Computed values

Crystal & Space group & Theory & Calculated Eg (direct) [eV] & Calculated band gap with SOC [eV] \\
\hline
NpMgSr2O6 & P21/c, #14 & r2SCAN+U & 3.14 & 2.64 \\